{"formula": "orthorhombic BaPdPtIn5", "sg": "Imm2", "xc": "r2SCAN", "worst-axis ρ0λ [×10⁻¹⁶ Ω m²]": 29.1}
{"formula": "monoclinic BaMgIn", "sg": "C2/m", "xc": "r2SCAN", "EFG Vzz (Ba) [×10²¹ V/m²]": 6.32, "Ba quadrupolar asymmetry parameter ηQ": 0.33, "modulus of the barium nuclear quadrupole coupling e²Qq/h [MHz]": 36.1, "highest-frequency Ba NQR line [MHz]": 18.4, "EFG Vzz (Mg) [×10²¹ V/m²]": -0.40, "Mg quadrupolar asymmetry parameter ηQ": 0.93}
{"formula": "LaFe2PaO8", "sg": "I-4m2", "xc": "r2SCAN+U", "net magnetic moment μ [μB/atom]": 0.00}
{"formula": "triclinic La4PtBr5", "sg": "P-1", "xc": "r2SCAN+rVV10", "distance between the nearest lanthanum and platinum atoms [Å]": 2.72, "distance between the nearest lanthanum and bromine atoms [Å]": 3.05}
{"formula": "trigonal KAgHfCl6", "sg": "P-31c", "xc": "r2SCAN+rVV10", "distance between the nearest hafnium and chlorine atoms [Å]": 2.46, "distance between the nearest silver and chlorine atoms [Å]": 2.74, "distance between the nearest potassium and chlorine atoms [Å]": 3.07}
{"formula": "potarite (PdHg)", "xc": "r2SCAN", "average interband ε₂ between 800 and 2500 nm": 15}
{"formula": "orthorhombic CaLaNi2In4", "sg": "Amm2", "xc": "r2SCAN", "absorption cross section per unit volume of a small sphere in water from 400 to 700 nm [μm²/μm³]": 15, "absorption cross section per unit volume of a small sphere in water from 700 to 1350 nm [μm²/μm³]": 6.2}
{"formula": "rhombohedral K3Ce3HfS8", "sg": "R-3m", "xc": "r2SCAN+rVV10", "n-type DOS effective mass [m0]": 0.62, "effective conduction band density of states (300 K) [cm⁻³]": 1.2e+19, "separation between the lowest conduction band and the next one of the same spin [eV]": 0.29, "energy separation to the opposite-spin conduction band minimum [eV]": 0.04, "effective hole mass for density of states calculations [m0]": 17, "NV (300 K) [cm⁻³]": 1.8e+21}
{"formula": "monoclinic Cd3In2F8", "sg": "C2/m", "xc": "r2SCAN+rVV10 shifted to the HSE06 gap", "refractive index at 589 nm at 41° to the c axis": 1.86, "n(589 nm) at 21° from the a axis": 1.88, "refractive index nb at 589 nm": 1.89}
{"formula": "orthorhombic Ti2MnCo3", "sg": "Cmmm", "xc": "r2SCAN", "second-order elastic constant C11 [GPa]": 297, "second-order elastic constant C12 [GPa]": 79.9, "second-order elastic constant C13 [GPa]": 110, "second-order elastic constant C22 [GPa]": 302, "second-order elastic constant C23 [GPa]": 110, "second-order elastic constant C33 [GPa]": 288}
{"formula": "tetragonal Sc2MnAg", "sg": "P4/mmm", "xc": "r2SCAN", "remark": "metallic, and in good metals electrons carry most of the heat", "B/G": 2.23, "longitudinal speed of sound [km s⁻¹]": 4.70, "shear sound velocity [km s⁻¹]": 2.49, "average sound velocity [km s⁻¹]": 2.79, "Debye temperature θD [K]": 307, "κ_min [W/m-K]": 0.74}
{"formula": "tetragonal HfIr3Ga2", "sg": "P4/mmm", "xc": "r2SCAN", "interband ε2 at 0.5 eV": 25, "interband ε2 at 0.75 eV": 15, "interband ε2 at 1 eV": 10, "interband ε2 at 1.25 eV": 8.5, "interband ε2 at 1.5 eV": 11, "interband ε2 at 2 eV": 18}
{"formula": "trigonal RbNaMnCl6", "sg": "P312", "xc": "r2SCAN+U+rVV10", "distance between the nearest manganese and chlorine atoms [Å]": 2.29, "distance between the nearest sodium and chlorine atoms [Å]": 2.74, "distance between the nearest rubidium and chlorine atoms [Å]": 3.23}
{"formula": "Ca6VO8", "sg": "I4/mmm", "xc": "r2SCAN+U", "calculated density [g cm⁻³]": 3.36}
{"formula": "Sc2Pt2Zn15", "sg": "R-3m", "xc": "r2SCAN", "Fermi-level DOS including spin-orbit effects [per eV per atom]": 0.41, "atomisation energy per atom including spin-orbit effects [eV atom⁻¹]": 2.45}
{"formula": "monoclinic PdV2Se2S4", "sg": "C2/m", "xc": "HSE06", "theoretical energy gap [eV]": 0.00}
{"formula": "La6CBi2N", "sg": "Fm-3m", "xc": "r2SCAN+rVV10", "distance between the nearest lanthanum and nitrogen atoms [Å]": 2.56, "distance between the nearest lanthanum and carbon atoms [Å]": 2.59, "distance between the nearest lanthanum and bismuth atoms [Å]": 3.64}
{"formula": "tetragonal ordered BaGa2Sn0.5Ge1.5", "sg": "P-4m2", "xc": "r2SCAN", "average interband ε₂ between 800 and 2500 nm": 20}
{"formula": "YRu3Si2", "sg": "P6/mmm", "case": "99Ru Mössbauer spectrum", "xc": "r2SCAN", "isomer shift at Ru nuclei with respect to a metallic Ru absorber [mm/s]": -0.24, "ruthenium nuclear quadrupole coupling e²Qq [mm/s]": 0.25, "EFG Vzz (Ru) [×10²¹ V/m²]": 3.18, "Ru quadrupolar asymmetry parameter ηQ": 0.38}
{"formula": "tetragonal MgRh2PdC", "sg": "P4/mmm", "xc": "r2SCAN", "real permittivity ε′ at 633 nm": -4.4, "dielectric loss factor ε″ at 633 nm wavelength": 23}
{"formula": "tetragonal TaGa3", "sg": "I4/mmm", "xc": "r2SCAN", "second-order elastic constant C11 [GPa]": 266, "second-order elastic constant C12 [GPa]": 110, "second-order elastic constant C13 [GPa]": 65.7, "second-order elastic constant C33 [GPa]": 280, "second-order elastic constant C44 [GPa]": 81.3, "second-order elastic constant C66 [GPa]": 124}
{"formula": "tetragonal ordered Ba0.5Ca0.5RhSi", "sg": "P4mm", "xc": "r2SCAN+rVV10", "interband ε2 at 0.5 eV": 24, "interband ε2 at 0.75 eV": 29, "interband ε2 at 1 eV": 27, "interband ε2 at 1.25 eV": 19, "interband ε2 at 1.5 eV": 15, "interband ε2 at 2 eV": 12}
{"formula": "hexagonal Zr5CuBi3", "sg": "P63/mcm", "xc": "r2SCAN", "mean net atomic charge of Zr from Bader analysis [e]": 1.12, "mean net atomic charge of Cu from Bader analysis [e]": -1.28, "mean net atomic charge of Bi from Bader analysis [e]": -1.44}
{"formula": "YRh2Ga3", "sg": "Cmcm", "xc": "r2SCAN", "spectral reflectance R(λ) at 450 nm [%]": 40, "spectral reflectance R(λ) at 550 nm [%]": 49, "spectral reflectance R(λ) at 633 nm [%]": 61, "spectral reflectance R(λ) at 650 nm [%]": 60}
{"formula": "orthorhombic RbH2SI", "sg": "Pmma", "xc": "r2SCAN+rVV10", "mean net atomic charge of Rb from Bader analysis [e]": 0.84, "mean net atomic charge of H from Bader analysis [e]": 0.04, "mean net atomic charge of S from Bader analysis [e]": -0.17, "mean net atomic charge of I from Bader analysis [e]": -0.75}
{"formula": "hexagonal Sc6WSb2", "sg": "P-62m", "xc": "r2SCAN", "bulk modulus K [GPa]": 77}
{"formula": "orthorhombic Mg6AgIn5", "sg": "Cmmm", "xc": "r2SCAN", "free-carrier plasma frequency [eV]": 7.85, "√⟨v_F²⟩ [×10⁵ m/s]": 12.2, "ρ·λ [×10⁻¹⁶ Ω m²]": 10.3, "minimum plasma frequency [eV]": 7.60, "max. plasma freq. [eV]": 8.26, "resistivity–mean free path product along the best axis [×10⁻¹⁶ Ω m²]": 9.51}
{"formula": "barentsite (Na7Al(CO3)2(HCO3)2F4)", "xc": "r2SCAN", "valence-band separation Ev1 − Ev2 [eV]": 0.00}
{"formula": "tetragonal Ti2Ni9Ge", "sg": "P4/mmm", "xc": "r2SCAN", "interband ε2 at 3 eV": 18, "interband ε2 at 5 eV": 7.5}
{"formula": "Ba2MgRh", "sg": "R3m", "xc": "r2SCAN+rVV10", "volume [Å3/atom]": 38.1}
{"formula": "cubic Ni2Zn11", "sg": "I-43m", "xc": "r2SCAN", "second-order elastic constant C11 [GPa]": 228, "second-order elastic constant C12 [GPa]": 63.8, "second-order elastic constant C44 [GPa]": 42.4}
{"formula": "orthorhombic Sr2LaPd4Ge4", "sg": "Immm", "xc": "r2SCAN", "Ge 4s orbital occupancy per atom": 1.5, "occupied Ge 4s band centre relative to EF [eV]": -8.74, "Ge 4p orbital occupancy per atom": 3.1, "occupied Ge 4p band centre relative to EF [eV]": -2.74}